r²SCAN+U predicts that monoclinic LiFeSiO₄ (Pc) has a first-neighbor distance r(Si–O) of 1.63 Å, a first-neighbor distance r(Fe–O) of 1.88 Å and a first-neighbor distance r(Li–O) of 1.92 Å.
DFT-r2SCAN gives tetragonal Ba₂Al₂Sn₅ (P4/mmm) a shortest Al–Al distance of 2.63 Å, a first-neighbor distance r(Al–Sn) of 2.88 Å, a first-neighbor distance r(Ba–Sn) of 3.49 Å and a first-neighbor distance r(Ba–Al) of 3.73 Å.
DFT-r2SCAN predicts that MoIn4 (Im-3m) has a first-neighbor distance r(Mo–In) of 2.75 Å.
DFT-r2SCAN predicts that monoclinic Zr₂Nb₃Ge₄ (P2₁/c) has a shortest Ge–Ge distance of 2.56 Å, a first-neighbor distance r(Nb–Ge) of 2.58 Å and a first-neighbor distance r(Zr–Ge) of 2.78 Å.
r²SCAN+rVV10 gives monoclinic C₁₆H₁₂N₂ (P2₁/c) a first-neighbor distance r(C–H) of 1.08 Å, a first-neighbor distance r(C–N) of 1.16 Å and a shortest C–C distance of 1.38 Å.
DFT-r2SCAN predicts that rhombohedral Hg (quicksilver) (R3̄m) has a shortest Hg–Hg distance of 3.03 Å.
DFT-r2SCAN predicts that Pd5PtZn6 (Immm) has a first-neighbor distance r(Pd–Zn) of 2.62 Å and a first-neighbor distance r(Pt–Zn) of 2.63 Å.
DFT-r2SCAN predicts that Ca5Ag2Ge (I4/mcm) has a shortest Ag–Ag distance of 2.69 Å, a first-neighbor distance r(Ca–Ag) of 3.11 Å and a first-neighbor distance r(Ca–Ge) of 3.26 Å.
DFT-r2SCAN gives orthorhombic Ce₂PtGa (Amm2) a first-neighbor distance r(Pt–Ga) of 2.73 Å and a first-neighbor distance r(Ce–Pt) of 3.08 Å.
DFT-r2SCAN predicts that monoclinic AgGa₂Al₃ (C2/m) has a first-neighbor distance r(Ga–Al) of 2.75 Å and a first-neighbor distance r(Ag–Al) of 2.79 Å.
DFT-r2SCAN predicts that rhombohedral YZrPSe (R3m) has a first-neighbor distance r(Zr–P) of 2.59 Å, a first-neighbor distance r(Y–P) of 2.73 Å and a first-neighbor distance r(Zr–Se) of 2.85 Å.
DFT-r2SCAN predicts that orthorhombic Ag₂TeSe₃ (Immm) has a first-neighbor distance r(Ag–Se) of 2.80 Å and a first-neighbor distance r(Te–Se) of 2.84 Å.
DFT-r2SCAN predicts that Ag3CuS2 (P1) has a first-neighbor distance r(Cu–S) of 2.13 Å and a first-neighbor distance r(Ag–S) of 2.40 Å.
DFT-r2SCAN gives orthorhombic MgHf₂ZrN₄ (Imma) a first-neighbor distance r(Hf–N) of 2.23 Å, a first-neighbor distance r(Mg–N) of 2.25 Å and a first-neighbor distance r(Zr–N) of 2.27 Å.
DFT-r2SCAN gives trigonal PtCrRhO₆ (P3̄1c) a first-neighbor distance r(Cr–O) of 1.91 Å, a first-neighbor distance r(Pt–O) of 1.99 Å and a first-neighbor distance r(Rh–O) of 2.00 Å.
DFT-r2SCAN predicts that Co4AgGa5 (P4/mmm) has a first-neighbor distance r(Co–Ga) of 2.46 Å and a first-neighbor distance r(Ag–Ga) of 2.87 Å.
r²SCAN+U gives rhombohedral CdCoF₆ (R3̄) a first-neighbor distance r(Co–F) of 1.79 Å and a first-neighbor distance r(Cd–F) of 2.23 Å.
r²SCAN+rVV10 predicts that monoclinic KCuRhBr₆ (C2) has a first-neighbor distance r(Cu–Br) of 2.43 Å, a first-neighbor distance r(Rh–Br) of 2.47 Å and a first-neighbor distance r(K–Br) of 3.21 Å.
r²SCAN+rVV10 predicts that monoclinic Cs₂CeAg₂Te₄ (C2/m) has a first-neighbor distance r(Ag–Te) of 2.81 Å, a first-neighbor distance r(Ce–Te) of 3.08 Å and a first-neighbor distance r(Cs–Te) of 3.77 Å.
DFT-r2SCAN gives rhombohedral AgTaWO₆ (R3) a first-neighbor distance r(W–O) of 1.83 Å, a first-neighbor distance r(Ta–O) of 1.90 Å and a first-neighbor distance r(Ag–O) of 2.44 Å.
DFT-r2SCAN predicts that hexagonal Sc₃CuGa₃Ge₂ (P6̄2m) has a first-neighbor distance r(Cu–Ga) of 2.54 Å, a first-neighbor distance r(Ga–Ge) of 2.62 Å and a first-neighbor distance r(Sc–Cu) of 2.70 Å.
DFT-r2SCAN predicts that tetragonal Ba₆In₂Ga (P4₂/mnm) has a first-neighbor distance r(Ba–Ga) of 3.35 Å and a first-neighbor distance r(Ba–In) of 3.74 Å.
r²SCAN+rVV10 gives CaLaAgTe3 (P21/m) a first-neighbor distance r(Ag–Te) of 2.83 Å, a first-neighbor distance r(Ca–Te) of 3.12 Å and a first-neighbor distance r(La–Te) of 3.23 Å.
r²SCAN+rVV10 predicts that monoclinic C₁₂H₈FeN₄S₂ (C2/c) has a first-neighbor distance r(C–H) of 1.08 Å, a first-neighbor distance r(C–N) of 1.17 Å, a shortest C–C distance of 1.38 Å, a first-neighbor distance r(C–S) of 1.64 Å and a first-neighbor distance r(Fe–N) of 1.88 Å.